Calculated properties

At the r2SCAN+D3(BJ) level, the N_S defect (next to 3 Hf) in HfSn2S2Se4 (P3m1) (1 in 8) shows a length of lattice vector a of 3.736 Å, a c of 18.25 Å, a mean dopant–neighbour distance over the 3 closest atoms of 2.065 Å and a relative change in volume per atom of -1.831 %.

According to r2SCAN meta-GGA, Sb substituting for Te in Hg2SeTe (I-42d) (1 in 8) has a length of lattice vector a of 6.345 Å, a c of 12.88 Å, a mean dopant–neighbour distance over the 4 closest atoms of 2.727 Å and a relative change in volume per atom of -0.358 %.

At the r2SCAN meta-GGA level, Nb6C5N (P-31m) shows a length of lattice vector a of 5.354 Å, a c of 5.370 Å, a calculated density of 7.865 g/cm3, a mean nearest-neighbour distance of 2.227 Å and a closest atom–atom distance of 2.221 Å.

According to r2SCAN meta-GGA, the Pb_Al defect in CaPt2AlGe (P4/nmm) (25% Pb) has a length of lattice vector a of 4.241 Å, a c of 10.68 Å, a mean dopant–neighbour distance over the 4 closest atoms of 2.725 Å and a relative change in volume per atom of 3.377 %.

According to r2SCAN meta-GGA, ScPd4Au3 (I4/mmm) has a length of lattice vector a of 4.125 Å, a c of 15.29 Å, a calculated density of 13.55 g/cm3, a mean nearest-neighbour distance of 2.795 Å and a closest atom–atom distance of 2.789 Å.

According to r2SCAN meta-GGA, ordered In0.8Ga0.2As (I-4) has a length of lattice vector a of 9.513 Å, a c of 6.022 Å, a calculated density of 5.507 g/cm3, a mean nearest-neighbour distance of 2.552 Å and a closest atom–atom distance of 2.470 Å.

According to r2SCAN meta-GGA, La4Ag3Sn (I4/mmm) has a length of lattice vector a of 5.445 Å and a c of 15.51 Å.

According to r2SCAN meta-GGA, the Sn_Al defect (site 3 of 4) in Al4NP3 (Cm) (1 in 16) has a length of lattice vector a of 12.26 Å, a b-axis lattice constant of 3.690 Å, a c of 6.418 Å, a mean shortest interatomic distance from the doping site of 2.226 Å and a relative change in volume per atom of 1.697 %.

At the r2SCAN meta-GGA level, Cd3HgSe2Te2 (Cmm2) shows a length of lattice vector a of 8.999 Å, a b-axis lattice constant of 9.002 Å and a c of 6.332 Å.

According to r2SCAN meta-GGA, Ga substituting for Ge in SnGe4SiN8 (F-43m) (6.25% Ga) has a length of lattice vector a of 8.303 Å, a mean dopant–neighbour distance over the 6 closest atoms of 2.059 Å and a relative change in volume per atom of 0.259 %.

At the r2SCAN meta-GGA level, the Au_Pd defect (next to 7 Al, 1 Hf and 6 Pd) in HfPd3Al2 (P-3m1) (1 in 18) shows a length of lattice vector a of 4.443 Å, a c of 11.04 Å, a mean dopant–neighbour distance over the 14 closest atoms of 2.901 Å and a relative change in volume per atom of 0.575 %.

At the r2SCAN+rVV10 level, the Pt_Cr defect in rhombohedral CrCl3 (R-3) (1 in 8) shows a length of lattice vector a of 5.966 Å, a c of 17.13 Å, a mean dopant–neighbour distance over the 6 closest atoms of 2.414 Å and a relative change in volume per atom of 0.440 %.

At the r2SCAN meta-GGA level, the Sn_Al defect in Cu2ZnAlSe4 (I-42m) (1 in 4) shows a length of lattice vector a of 5.561 Å, a c of 11.36 Å, a mean dopant–neighbour distance over the 4 closest atoms of 2.571 Å and a relative change in volume per atom of 1.664 %.

According to r2SCAN meta-GGA, Sn substituting for Ga in Sr3Ir4Ga4 (I-42m) (1 in 12) has a length of lattice vector a of 7.783 Å, a c of 7.786 Å, a mean dopant–neighbour distance over the 4 closest atoms of 2.643 Å and a relative change in volume per atom of 1.274 %.

According to r2SCAN meta-GGA, the Zn_Ga defect (next to 1 As and 3 Sb) in ordered GaAs0.5Sb0.5 (Pmn21) (1 in 16) has a length of lattice vector a of 4.155 Å, a b-axis lattice constant of 8.360 Å, a c of 5.885 Å, a mean dopant–neighbour distance over the 4 closest atoms of 2.550 Å and a relative change in volume per atom of -0.410 %.

According to r2SCAN meta-GGA, Cd substituting for Mg in MgRh2Pt (P4/mmm) (1 in 8) has a length of lattice vector a of 3.880 Å, a c of 3.884 Å, a mean dopant–neighbour distance over the 12 closest atoms of 2.773 Å and a relative change in volume per atom of 0.715 %.

At the HSE06 hybrid DFT level, Mg3Cd3Zn2O8 (C2/m) shows a length of lattice vector a of 20.42 Å, a b-axis lattice constant of 3.100 Å and a c of 5.502 Å.

According to r2SCAN meta-GGA, the As_Si defect in Pd2Si (Fm-3m) (1 in 8) has a length of lattice vector a of 5.710 Å, a mean dopant–neighbour distance over the 8 closest atoms of 2.522 Å and a relative change in volume per atom of 1.339 %.

According to r2SCAN meta-GGA, the Al_Ga defect (5-fold site) in Ca2AgCu4Ga3 (C222) (1 in 9) has a length of lattice vector a of 5.928 Å, a b-axis lattice constant of 5.821 Å, a c of 10.34 Å, a mean dopant–neighbour distance over the 5 closest atoms of 2.472 Å and a relative change in volume per atom of 0.191 %.

According to r2SCAN meta-GGA, the Ga_Si defect (site 1 of 2) in ordered MoCoGe0.25Si0.75 (C2) (1 in 9) has a length of lattice vector a of 4.832 Å, a b-axis lattice constant of 8.228 Å, a c of 7.440 Å, a mean dopant–neighbour distance over the 12 closest atoms of 2.567 Å and a relative change in volume per atom of 0.569 %.

According to HSE06 hybrid DFT, KCu2NbSe4 (Pm) has a length of lattice vector a of 5.734 Å, a b-axis lattice constant of 7.832 Å and a c of 10.06 Å.

According to r2SCAN+D3(BJ), AsSeS (P1) has a length of lattice vector a of 6.569 Å, a b-axis lattice constant of 6.649 Å and a c of 7.597 Å.

According to DFT (PBEsol), Pd3Bi3Sb (R-3) has a length of lattice vector a of 8.205 Å and a c of 16.78 Å.

According to r2SCAN meta-GGA, K substituting for La (14-fold site) in La4YCu5 (P4/mmm) (12.5% K) has a length of lattice vector a of 3.627 Å, a c of 18.05 Å, a mean dopant–neighbour distance over the 14 closest atoms of 3.437 Å and a relative change in volume per atom of 1.084 %.

According to r2SCAN meta-GGA, the Hf_Sc defect (site 2 of 3) in Sc6AlN7 (Immm) (16.7% Hf) has a length of lattice vector a of 3.139 Å, a b-axis lattice constant of 4.460 Å, a c of 21.99 Å, a mean dopant–neighbour distance over the 6 closest atoms of 2.228 Å and a relative change in volume per atom of 0.216 %.

According to r2SCAN meta-GGA, the Sn_Ge defect in Cu2GeTe3 (Cm) (1 in 5) has a length of lattice vector a of 7.347 Å, a b-axis lattice constant of 12.72 Å, a c of 4.303 Å, a mean dopant–neighbour distance over the 4 closest atoms of 2.810 Å and a relative change in volume per atom of 1.386 %.

At the r2SCAN meta-GGA level, LaScZn2 (P4/mmm) shows a length of lattice vector a of 3.490 Å and a c of 7.260 Å.

According to r2SCAN meta-GGA, Pd9GaSn2 (I4mm) has a length of lattice vector a of 4.028 Å and a c of 23.03 Å.

According to r2SCAN meta-GGA, Fe8Al (I4/mmm) has a length of lattice vector a of 8.533 Å and a c of 2.952 Å.

At the r2SCAN meta-GGA level, HfNb2Sb (Cmcm) shows a length of lattice vector a of 4.399 Å, a b-axis lattice constant of 20.21 Å, a c of 3.609 Å, a calculated density of 10.06 g/cm3, a mean nearest-neighbour distance of 2.844 Å and a closest atom–atom distance of 2.814 Å.

According to r2SCAN meta-GGA, the Sr_Ba defect (site 2 of 2) in Ba3Sc2BiO9 (P-3m1) (1 in 6) has a length of lattice vector a of 5.903 Å, a c of 7.249 Å, a mean dopant–neighbour distance over the 12 closest atoms of 2.934 Å and a relative change in volume per atom of -0.910 %.

At the r2SCAN meta-GGA level, MgHf3N4 (Pm-3m) shows a length of lattice vector a of 4.486 Å.